| Crystal | Symmetry | Case | Functional | Remark | Result |
|---|---|---|---|---|---|
| 2H-TaSe₂ | No. 194 | - | MS-PBEl | - | electronic density of states near the Fermi level (within about 0.2 eV) 0.784 states/eV per atom |
| WAlO4 | C2/m | - | DFT-r2SCAN | - | onset energy of strong light absorption (abs. coeff. 10/μm) 3.506 eV; index of refraction n for 589 nm light 2.575; extinction coefficient κ (λ = 589 nm) 0.024; index of refraction n for 193 nm light 1.602 |
| Ru₂NiAl₃ | No. 123 | - | rSCAN | doubtful: it includes the strain energy of another functional's geometry | ΔEf -0.73 eV atom⁻¹ |
| TaRe2Ga | P4/mmm | - | DFT-PBEsol | - | ΔEf -0.04 eV atom⁻¹ |
| MgPb₃Hg₂Te₆ | No. 5 | - | DFT-PBEsol | - | volume per atom 40.0 Å³ per atom |
| Pd₅ZnSb | No. 123 | - | DFT-r2SCAN | doubtful | electronic density of states near the Fermi level (within about 0.2 eV) 0.427 states/eV per atom |
| WSe₂ | No. 187 | - | AK13 | doubtful | electron effective mass 0.51 m_e |
| VBAsO | No. 129 | - | MACE-MPA-0 (machine-learned potential) | - | volume per atom 13.8 Å³ per atom |
| K₅PtCuO₂ | No. 123 | - | DFT-PBEsol | - | electronic density of states near the Fermi level (within about 0.2 eV) 0.985 states/eV per atom; Voigt–Reuss–Hill shear modulus 12.29 GPa; aggregate Young's modulus Y (VRH) 31.29 GPa; stiffness matrix element C11 47.65 GPa; stiffness matrix element C12 5.43 GPa; stiffness matrix element C13 8.21 GPa |
| GaBr₂ | No. 8 | - | rev-vdW-DF2 | doubtful: two programs disagree under rev-vdW-DF2 | electron effective mass 0.76 m_e |
| V₁₁Co | No. 71 | ε_[001] = +1.2%, uniaxial | HISS | - | calculated bandgap energy 0.00 eV |
| Cd4N3 | I4/mmm | - | DFT-PBEsol | - | ΔEf 0.67 eV atom⁻¹ |
| Hf₃CoNi₂Si₃ | No. 156 | - | SevenNet-0 (machine-learned potential) | without LO-TO splitting | highest optical phonon frequency at Γ 343 cm^-1 |
| CuMnO₂ | No. 2 | (001)-plane biaxial strain: -2% | DFT-r2SCAN | - | electron effective mass 0.97 m_e |
| MgSn4S5 | I4/m | - | DFT-HSE06 | - | volume per atom 23.8 Å³ per atom |
| Zr₂Sn | No. 194 | - | DFT-r2SCAN | - | energy per atom referenced to the I4/mcm structure -30.53 meV/atom |
| PdNi2 | P-3m1 | - | BEEF-vdW | - | ΔEf 0.07 eV atom⁻¹ |
| Nb₂MoAl | No. 123 | - | RPA@r2SCAN | - | energy relative to the Fm-3m ordering -69.03 meV/atom |
| Ba₄ZnCuF₁₂ | No. 12 | - | DFT-PBEsol | - | magnetization M 0.06 μB per atom |
| ZrV₅Cr₂ | No. 139 | - | DFT-PBEsol | - | K0 185 GPa |
| KAgO2 | C2/m | - | AM05 | doubtful: it includes the strain energy of another functional's geometry | energy per atom referenced to the Pmmm structure 0.540 meV/atom |
| MnPt₇ | No. 65 | - | vdW-DF2 | - | electronic density of states near the Fermi level (within about 0.2 eV) 1.179 states/eV per atom; near-EF spin polarization 18.64 %; largest on-site spin moment 3.812 Bohr magnetons |
| tetragonal YOF | No. 129 | - | DFT-PBEsol | without LO-TO splitting | highest optical phonon frequency at Γ 541 cm^-1 |
| Pb₄SnSe₅ | No. 166 | P = 4.5 GPa | GW (G0W0@r2SCAN) | doubtful: the gap is so narrow that the bands may be crossed or inverted | calculated minimum vertical band gap 0.065 eV |